Calculated properties

With r2SCAN, we obtain for the point defect Nᵢ in GaAs (charge state -1) (remark: such values missed their lab check; one k-point can split like atoms by about 0.3 eV) an initial-state As 3d core-level shift (CLS) in binding energy vs. pristine bulk, mean over 2 atoms 5.0 Å from the defect centre of -0.33 eV.